Compound	System	Theory	Remark	¹¹⁵In NMR quadrupolar coupling parameter C_Q [MHz]
amorphous In-Zn-O with In:Zn = 1:3	In atom (bonded to 6 O; 3.99 Å from the defect) at an O vacancy holding two H (charge 0; as two H on metals; the missing O was bonded to 3 In and 1 Zn; nearest metals In at 1.7 Å, Zn at 2.3 Å, In at 2.4 Å, In at 2.7 Å and In at 3.6 Å)	HSE06 on r2SCAN geometries	such values missed their lab check, which had only other elements; a learned potential made the glass	-179
amorphous In-Ga-O with In:Ga = 3:1	In atom (bonded to 5 O at 2.05 to 2.30 Å), sample 6, generated by quenching, no defect introduced	LAK on r2SCAN geometries	such values missed their lab check, which had only other elements; a learned potential made the glass; the sign means little, as η is near 1	-266
amorphous In-Ga-Zn-O (In:Ga:Zn = 3:1:1)	In atom (bonded to 6 O at 2.12 to 2.25 Å) (the lower in coupling of 2 such), sample 7, generated by quenching, no defect introduced	LAK on r2SCAN geometries	such values missed their lab check, which had only other elements; a learned potential made the glass	-157
amorphous In-Zn-O with In:Zn = 2:1	In atom (bonded to 6 O; 3.91 Å from the defect) at an O vacancy with one H 3.3 Å away (charge -1; as H on metal; the missing O was bonded to 3 In and 1 Zn; the metals nearest to the vacant site are In at 1.8 Å, In at 1.9 Å, In at 2.0 Å, In at 3.4 Å and In at 3.5 Å)	HSE06 on r2SCAN geometries	such values missed their lab check, which had only other elements; a learned potential made the glass; metals trap two of the electrons, and in HSE06 such forms are almost never as stable as charge +1	-173